First-principles data

cubic In4As3P [#215] by r2SCAN+rVV10 -> density ρ 5.41 g/cm^3, energy above the lowest-energy combination of other phases 3 meV atom⁻¹, cohesive energy per atom 3.26 eV/atom